YGa3N4 (Cm) by r²SCAN → lattice thermal conductivity along a at 300 K by the Boltzmann equation in r2SCAN 20.72 W/(m K), lattice thermal conductivity along b at 300 K by the Boltzmann equation in r2SCAN 35.36 W/(m K), lattice thermal conductivity along c at 300 K by the Boltzmann equation in r2SCAN 17.77 W/(m K), free path beyond which half of the heat is carried at 300 K by the Boltzmann equation in r2SCAN 54.8 nm, mean lattice thermal conductivity with one isotope of each element at 300 K by the Boltzmann equation in r2SCAN 24.72 W/(m K), share of the heat-carrying phonons' scattering that is by four-phonon collisions at 300 K by the Boltzmann equation in r2SCAN 3.0 %
LiBaP (P63/mmc) by r²SCAN → lattice thermal conductivity along a at 300 K by the Boltzmann equation in r2SCAN 3.15 W/(m K), lattice thermal conductivity along b at 300 K by the Boltzmann equation in r2SCAN 3.15 W/(m K), lattice thermal conductivity along c at 300 K by the Boltzmann equation in r2SCAN 2.86 W/(m K), free path beyond which half of the heat is carried at 300 K by the Boltzmann equation in r2SCAN 44.0 nm, mean lattice thermal conductivity with one isotope of each element at 300 K by the Boltzmann equation in r2SCAN 3.08 W/(m K), share of the heat-carrying phonons' scattering that is by four-phonon collisions at 300 K by the Boltzmann equation in r2SCAN 7.6 %